{"compound": "LiPb2O6I", "space_group": "Fm-3m", "method": "optB88-vdW", "remark": "doubtful: it includes the strain energy of another functional's geometry", "formation energy per atom [eV/atom]": -1.0}
{"compound": "CdSn5O6", "space_group": "P4mm", "method": "PBEsol+D3(BJ)", "remark": "doubtful: it includes the strain energy of another functional's geometry", "formation energy per atom [eV/atom]": -1.3}
{"compound": "IrRu2", "space_group": "I4/mcm", "method": "revPBE", "remark": "doubtful: it includes the strain energy of another functional's geometry", "formation energy per atom [eV/atom]": 0.4}
{"compound": "Hg2Zn2S3Se", "space_group": "P3m1", "method": "DFT-r2SCAN", "formation energy per atom [eV/atom]": -0.5}
{"compound": "ScAlO3", "space_group": "R3c", "method": "PW91", "formation energy per atom [eV/atom]": -3.3}
{"compound": "SnPtTe4", "space_group": "C2/m", "method": "r²SCAN+rVV10", "remark": "doubtful: it includes the strain energy of another functional's geometry", "formation energy per atom [eV/atom]": -0.3}
{"compound": "MgAl2N2", "space_group": "R-3m", "method": "PBE+D3", "formation energy per atom [eV/atom]": -1.0}
{"compound": "VMoSe2Te2", "system": "atomically thin sheet", "method": "DFT-r2SCAN", "remark": "doubtful: it includes the strain energy of another functional's geometry", "formation energy per atom [eV/atom]": -0.5}
{"compound": "cubic HfO2", "space_group": "Fm-3m", "method": "DFT-PBE", "formation energy per atom [eV/atom]": -3.5, "observed": "HfO2 (monoclinic, P21/c): formation enthalpy -1144.7 kJ/mol (298 K)"}
{"compound": "FeSi-type CoGe", "method": "DFT (LDA)", "formation energy per atom [eV/atom]": -0.2}
{"compound": "P2Se5", "space_group": "Fdd2", "method": "PET-OMAD-S (machine-learned potential)", "formation energy per atom [eV/atom]": 0.1}
{"compound": "LiTi2N3", "space_group": "Cmcm", "method": "DFT (LDA)", "formation energy per atom [eV/atom]": -1.9}